With r²SCAN0, we obtain for tetragonal perovskite barium titanate a computed smallest direct gap of 4.869 eV. In experiments on BaTiO3 (P4mm), the smallest direct gap is 3.13 eV (tetragonal, single crystal, 298 K, from k^2 extrapolation, optical absorption edge).